methylated amorphous SiO2 as a model for SiOCH, with 2.8 Si–CH3 nm⁻² and 1.4 OH nm⁻², (benzene)(1,3-cyclohexadiene)ruthenium adsorbed on a full inhibitor layer of (dimethylamino)trimethylsilane (bound by SiMe3(NMe2) + H* → SiC3H9* + C2H7N; 0.7 per nm²), 1.45 nm² cell
functional: r²SCAN+rVV10
remark: one patch of a glass that a learned potential made; the slab may have a lower form
shortest distance from the molecule's H to the surface's O: 2.37 Å
height of the precursor's Ru above the undisturbed layer's top heavy atom: 0.4 Å
net Bader charge of the adsorbed molecule: 0.01 e